r2SCAN+U run on FeInCr2O8 in C2/m finished: number of electrons in occupied 3d states per Fe atom = 5.7, band center ε_3d − E_VBM of occupied Fe states = -6.63 eV, number of electrons in occupied 5s states per In atom = 0.5, band center ε_5s − E_VBM of occupied In states = -7.07 eV, number of electrons in occupied 5p states per In atom = 0.6, band center ε_5p − E_VBM of occupied In states = -5.64 eV
DFT (r2SCAN) run on Ba3MgZn3 in Cmcm finished: number of electrons in occupied 5p states per Ba atom = 6.0, barium 5p band centre (filled states only, Fermi level at zero) = -14.30 eV, number of electrons in occupied 3d states per Zn atom = 10, zinc 3d band centre (filled states only, Fermi level at zero) = -7.26 eV